DFT results

CH3C(CH2)NCCH3 adsorbed on Al-terminated θ-CuAl2(001) / rev-vdW-DF2 / shortest C-Al distance (adsorbate C, surface Al): 2.03 Å / shortest N-Al distance (adsorbate N, surface Al): 1.95 Å / longest C-C bond length in the adsorbate: 1.53 Å / longest intra-adsorbate C-N bond length: 1.48 Å